Computed values

We ran ωB97M-V/SMD//B3LYP-D4 on the aqueous cleavage of the Si-O bond of Si(CH(CH3)2)(OH)2-OSiH3 (a cluster model of a low-k film or a silane's monolayer) by OH⁻ (3 further explicit waters, etchant at 1 mol/L, associative path) (remark: this method missed its lab check; the change with temperature is unreliable) and found that its Gibbs free energy of activation ΔG‡ at 80 °C for the greatest climb from the reactants or any previously reached minimum is 58.0 kJ/mol and its log10 of the Eyring rate constant per bond (s⁻¹) at 80 °C and 1 M etchant is 4.3.
When a Zn atom (bonded to 4 O and 1 H; to 5 O without the defect; 1.94 Å from the defect) at an O vacancy holding one H (charge +1; as H on metal; the missing O was bonded to 1 In, 1 Ga and 2 Zn; nearest metals Ga at 1.9 Å, Zn at 2.3 Å, Zn at 2.4 Å, In at 2.5 Å and Zn at 3.2 Å) in amorphous InGaZnO<sub>4</sub> (a-InGaZnO<sub>4</sub>) is calculated with HSE06 on r2SCAN geometries (remark: such values missed their lab check; a learned potential made the glass), the ⁶⁷Zn NMR quadrupolar coupling parameter C_Q is -23.0 MHz.
We ran B2GP-PLYP-D3(BJ)//ωB97X-D3(BJ) on the gas-phase ion-pair formation e⁻ + ClO → O⁺ + Cl⁻ + e⁻ (remark: not checked against measurements) and found that its thermodynamic energy threshold E<sub>thr</sub> at 0 K is 12.66 eV.
We ran DFT (r2SCAN) on an O atom (bonded to 2 In and 2 Zn; 3.28 Å from the defect) at an O vacancy (charge 0; the missing O was bonded to 3 In and 1 Zn; nearest metals In at 1.7 Å, In at 1.8 Å, In at 2.7 Å, Zn at 2.7 Å and In at 3.6 Å) in amorphous oxide with a metal composition of In:Ga:Zn = 5:1:3 (remark: such values missed their lab check; a learned potential made the glass) and found that its ¹⁷O NMR quadrupolar coupling parameter C_Q is 2.06 MHz and its asymmetry η<sub>Q</sub> of the quadrupole coupling tensor is 0.65.
We ran scalar-relativistic MP2 on an isolated neutral Sb–W atom pair (lowest electronic state found, relative to the separate atoms) (remark: not checked against measurements; lacks spin-orbit coupling, which matters here) and found that its interaction energy ΔE<sub>int</sub> at 1.8 Å is 7.320 eV, its interaction energy ΔE<sub>int</sub> at 2 Å is 0.894 eV, its interaction energy ΔE<sub>int</sub> at 2.2 Å is -1.482 eV and its interaction energy ΔE<sub>int</sub> at 2.4 Å is -2.122 eV.
We ran r2SCAN+rVV10 on polar orthorhombic (Pca21) Hf0.5Zr0.5O2 with Ti on 6.25% of the cation sites ((001) film at +1% biaxial strain, one quasi-random Hf15Zr15Ti2O64 cell, uniform polarization reversal with the polar and spacer layers swapping roles) (remark: not checked against measurements) and found that its ferroelectric switching barrier is 32.1 meV per formula unit, its E<sub>reversed</sub> − E<sub>initial</sub> (dopants fixed in place) is -0.1 meV per formula unit and its half of the polarisation reversal 2P_s along the c-axis is 48.1 μC/cm².
We ran scalar-relativistic CCSD(T) on an isolated pair of neutral P and Ag atoms (lowest electronic state found, relative to the separate atoms) (remark: not checked against measurements) and found that its interaction energy ΔE<sub>int</sub> at 2 Å is -0.812 eV and its interaction energy ΔE<sub>int</sub> at 2.2 Å is -1.441 eV.
When the reaction O-H* + MoO2Cl2 → O-MoO2Cl* + HCl at a full inhibitor layer of CF3C2H4SH (bound by CF3C2H4SH + OH* → C3H4SF3* + H2O; 2.7 per nm²) on a-Al<sub>2</sub>O<sub>3</sub> slab with 7.2 surface OH per nm² (1.11 nm² cell, gas at 10 Pa) is calculated with transition-state theory on HSE06-D3(BJ)//r2SCAN+rVV10 (remark: not checked against measurements; an unconfirmed saddle; one patch of a glass that a learned potential made; the separated products may be too high; the slab has a lower form; with estimated vibrations), the log10 of the net rate per site in s⁻¹ at 250 °C, ignoring competing reactions is -1.3, the log10 of the net rate per site in s⁻¹ at 400 °C, ignoring competing reactions is -0.9 and the log10 of the net rate per site in s⁻¹ at 550 °C, ignoring competing reactions is -0.7.
We ran DFT (r2SCAN) on Mo (molybdenum) (space group Im-3m, No. 229) (in compression along [111], other stresses relaxed) and found that its min. phonon freq. (8% compressive strain, small-supercell q-points, excl. Γ acoustic modes, imaginary if < 0) is 1.98 THz and its min. phonon freq. (10% compressive strain, small-supercell q-points, excl. Γ acoustic modes, imaginary if < 0) is 1.02 THz.
We ran scalar-relativistic r2SCAN on an isolated neutral Fe–Cd atom pair (lowest electronic state found, relative to the separate atoms) (remark: not checked against measurements) and found that its interaction energy ΔE<sub>int</sub> at 0.3 Å is 7984.0 eV, its interaction energy ΔE<sub>int</sub> at 0.35 Å is 5370.2 eV, its interaction energy ΔE<sub>int</sub> at 0.4 Å is 3740.3 eV, its interaction energy ΔE<sub>int</sub> at 0.45 Å is 2693.4 eV, its interaction energy ΔE<sub>int</sub> at 0.5 Å is 1980.8 eV and its interaction energy ΔE<sub>int</sub> at 0.6 Å is 1051.6 eV.
When Y-doped wurtzite GaN with Y on 50% of cation sites (stress-free, one quasi-random Ga24Y24N48 cell) is calculated with r2SCAN+rVV10, the mean Born effective charge of Ga, ⊥ c is 2.72 e, the average Born effective charge of Ga along the c axis is 2.78 e, the mean Born effective charge of Y, ⊥ c is 3.17 e, the average Born effective charge of Y along the c axis is 3.49 e, the mean Born effective charge of N, ⊥ c is -2.94 e and the average Born effective charge of N along the c axis is -3.14 e.
We ran HSE06 (relaxed in HSE06) on interstitial H in amorphous In-Ga-Sn oxide (In:Ga:Sn = 4:1:1) (155-atom sample no. 1) (remark: a learned potential made the glass; the activation energy is too high, to judge by measurements) and found that its long-range diffusion barrier relative to the most stable site, q = +1 is 1.46 eV.
When F segregated at the Σ5 (310)[001] symmetric tilt grain boundary in fcc Rh (one solute atom per 0.91 nm²) is calculated with DFT (r2SCAN) (remark: only its sign was checked against measurements), the Δ(2γ_int) per solute atom in the Rice-Wang model, solute at its most stable site on either fracture surface (negative = embrittling) is -2.67 eV and the solute-induced change in work of separation, with the solute at its most stable site on either fracture surface is -0.47 J m⁻².
We ran r2SCAN molecular dynamics on one impact of a neutral 6.8 eV Xe atom on adsorbate-free Pt(111) (incident at 30° from the normal, on a line that passes 0.97 Å from Pt at the top and 1.60 Å from Pt at the top, slab at 0 K, depths below the host's highest atom, negative above it) (remark: one trajectory, not a mean) and found that its kinetic energy of the substrate at t = 1.3 fs is 0.00 eV, its kinetic energy of the substrate at t = 24 fs is 0.00 eV, its kinetic energy of the substrate at t = 44.4 fs is 0.00 eV, its kinetic energy of the substrate at t = 65.1 fs is 0.01 eV, its kinetic energy of the substrate at t = 88.9 fs is 0.78 eV and its kinetic energy of the substrate at t = 94 fs is 1.45 eV.
When Ru(C<sub>6</sub>H<sub>4</sub>F<sub>3</sub>S)(C<sub>5</sub>H<sub>5</sub>) in solid form (molecular crystal, space group P-1, 2 formula units per primitive cell) is calculated with rev-vdW-DF2, the mean r(Ru–C) is 2.186 Å, the shortest non-bonded C...H distance between molecules is 2.70 Å, the min. intermol. H-H dist. is 2.21 Å, the shortest non-bonded F...H distance between molecules is 2.48 Å and the shortest non-bonded Ru...C distance between molecules is 4.14 Å.
When gaseous ZrI4⁻ (doublet, anion of: zirconium tetraiodide) is calculated with ωB97X-D3(BJ), the Zr–I distance (center to ligand) is 2.734 Å, the narrowest I–Zr–I angle is 105 ° and the max. bond angle I-Zr-I is 117 °.
When gaseous Mo(dmae)⁻ (quintet, rearranged, anion of: (2-dimethylaminoethoxo)molybdenum) is calculated with B2GP-PLYP-D3(BJ)//ωB97X-D3(BJ) (remark: a ground state's spin is unsure), the electronic energy of the S = 3 state relative to the S = 2 state is 0.12 eV.
When CH<sub>2</sub>F⁻ formation by electron attachment to gas-phase CH<sub>2</sub>FCl with loss of a neutral chlorine atom is calculated with ωB97M-V//ωB97X-D3(BJ) (remark: not checked against measurements), the thermodynamic energy threshold E<sub>thr</sub> at 0 K is 3.41 eV.
When the gas-phase dissociative electron attachment e⁻ + CF2=CFCH=CH2 → CH2CHCFCF⁻ + F (parent molecule: 1,1,2-trifluoro-1,3-butadiene) is calculated with ωB97M-V//ωB97X-D3(BJ) (remark: not checked against measurements), the thermodynamic energy threshold E<sub>thr</sub> at 0 K is 3.17 eV.
We ran detailed balance with unit sticking on r2SCAN+rVV10//rev-vdW-DF2 on H<sub>2</sub>(ads) on Ti<sub>5</sub>Si<sub>3</sub>(0001) with Si/Ti termination (remark: the same calculation in rev-vdW-DF2 missed its lab check on binding energies; run without spin, with rev-vdW-DF2's change with spin added; the program warned about an electronic state) and found that its log10 k<sub>des</sub>(200 °C) in s⁻¹ is 10.5, its log10 k<sub>des</sub>(300 °C) in s⁻¹ is 11.1 and its log10 k<sub>des</sub>(400 °C) in s⁻¹ is 11.5.
We ran B2GP-PLYP-D3(BJ)//ωB97X-D3(BJ) on gaseous WHF3 (name: trifluorohydridotungsten) (remark: not checked against measurements) and found that its IE_v is 9.00 eV, its adiabatic IE is 8.59 eV and its vertical electron affinity EA_v is 0.20 eV.
When Hf on Ga's site in GaAl7N8 (space group Cm) (an ordered alloy, with the pure elements as reservoirs) is calculated with rev-vdW-DF2 with HSE06 band edges (remark: not checked against measurements), the defect formation enthalpy with the Fermi energy at midgap is -1.21 eV and the most stable charge state with the Fermi level at midgap is 1 e.
When a C atom (bonded to H, C and N; 1.1 Å below the adsorbate-free surface's top heavy atom) of intact adsorbed imidazole on amorphous HfO2 with 6.7 OH per nm² (coverage 0.84 per nm²) is calculated with r2SCAN on r2SCAN+rVV10 geometries (remark: one small patch, and a learned potential made the glass), the net Bader charge of the carbon atom in the ground state is 0.35 e, the Bader charge of C with the core hole (hole charge included) is -0.77 e and the screening electrons gained by the adsorbate with the core hole (Bader count, which overstates charge transfer) is 0.14.
When the reaction Si-Si + HF → Si-F + H-Si of one molecule with one Si-Si bond in amorphous Si<sub>40</sub>C<sub>44</sub>H<sub>60</sub> (SiC:H, [H] = 42 at.%) (at one 2.48 Å bond picked as typical, with the attacked Si bonded to 3 C and 1 Si, and the leaving Si to 3 C and 1 Si at angles of 99°, 107° and 110° to the bond) is calculated with rev-vdW-DF2 on r2SCAN+rVV10 geometries (remark: barely checked against measurements; the glass is a bond-switching model; other bonds change too; probably about 0.2 eV too low, to judge by coupled cluster on molecules; the highest of 2 saddles), the transition-state energy relative to the gas-phase molecule and pristine glass is 1.80 eV and the ΔE‡ relative to the molecule's lowest minimum beside the bond is 2.14 eV.